Simulation summary

| formula | case | functional | remark | (+1/0) charge transition level above the VBM of amorphous InGaZnO4 [eV] |
|---|---|---|---|---|
| interstitial O near the interface of amorphous SiO2 on amorphous InGaZnO4 | 4.7 Å into the amorphous InGaZnO4 from interface 1, bonded to 1 Ga + 1 In + 1 O at charge +2, bonded to 2 Ga + 2 In at charge -2 | HISS | one site in one model; a metastable level in HSE06; the defect moves or rebonds away from this site; its depth differs with its charge; the same calculation in HSE06 missed its lab check | 1.20 |